## HfNb3(PO4)6 in R3
r2SCAN results
EFG tensor eigenvalue Vzz for Hf: 5.15 ×10²¹ V/m²
Hf-site field-gradient asymmetry parameter: 0.00
magnitude of e²qQ/h at the Hf site: 419 MHz
highest nuclear quadrupole resonance frequency of hafnium: 89.9 MHz

## monoclinic NiZr4(PO4)6 in #7
r²SCAN+U results
EFG tensor eigenvalue Vzz for Ni: -7.65 ×10²¹ V/m²
Ni-site field-gradient asymmetry parameter: 0.35
magnitude of e²qQ/h at the Ni site: 30.0 MHz
highest nuclear quadrupole resonance frequency of nickel: 15.3 MHz

## orthorhombic BaTiOF4 in #57
r2SCAN results
EFG tensor eigenvalue Vzz for Ba: -3.27 ×10²¹ V/m²
Ba-site field-gradient asymmetry parameter: 0.58
magnitude of e²qQ/h at the Ba site: 18.7 MHz
highest nuclear quadrupole resonance frequency of barium: 9.84 MHz
EFG tensor eigenvalue Vzz for Ti: 1.34 ×10²¹ V/m²
Ti-site field-gradient asymmetry parameter: 0.79

## monoclinic Ag2CoTi2S6 in #12
r2SCAN results
EFG tensor eigenvalue Vzz for Ti: 3.56 ×10²¹ V/m²
Ti-site field-gradient asymmetry parameter: 0.26
magnitude of e²qQ/h at the Ti site: 21.2 MHz
highest nuclear quadrupole resonance frequency of titanium: 4.52 MHz